DFT results

| compound | case | method | remark | result |
|---|---|---|---|---|
| BiFeO3 (11-20)/SrSnO3 (001) heterojunction | - | r2SCAN+rVV10 with HSE06 band edges | - | valence offset (film less substrate) 0.93 eV; conduction offset (film less substrate) 0.74 eV |
| Cd(0001) on HfO2(001) (tetragonal zirconia structure) | - | r2SCAN+rVV10 | - | spacing 2.68 Å |
| Cmcm LaRh(010) on P21/c As2S3(010) | - | r2SCAN+rVV10 | this method failed a lab check: work of separation | work of separation 2.52 J/m² |
| CdAs2 (100)/Bi2Se3 (0001) heterojunction | - | r2SCAN+rVV10 with HSE06 band edges | - | valence offset (film less substrate) 0.98 eV |
| MgEr on Si(110) | - | r2SCAN | - | interface energy -0.78 J/m² |
| ScPd3 (110)/MgV2O6 (001) | - | r2SCAN+rVV10 | - | shortest distance across 1.99 Å; interface dipole -0.87 eV |
| H_i at the Al(001)/Si(001) interface | 1.69×10¹⁴ per cm² | r2SCAN | the contact is strongly strained; an idealized interface; this method failed its lab check | segregation energy (from the interior of Si) -1.33 eV; segregation energy (from the interior of Al) -0.50 eV; partition energy (inside Al less inside Si) -0.82 eV |
| hexagonal CdSe (0001)A/rhombohedral Ga2O3 (0001) heterojunction | - | r2SCAN+rVV10 with HSE06 band edges | - | valence offset (film less substrate) 1.77 eV; conduction offset (film less substrate) -1.40 eV |